Computed values

orthorhombic CsAuO [Cmcm, no. 63] was studied in DFT (PBEsol), where its effective mass of electrons equals 1.03 m₀.
Within PBE+D3+SOC, CsCu3S2 [P-3m1] (-4.5% uniaxial strain along [1-100]) is found to have an effective mass of electrons of 0.46 m₀.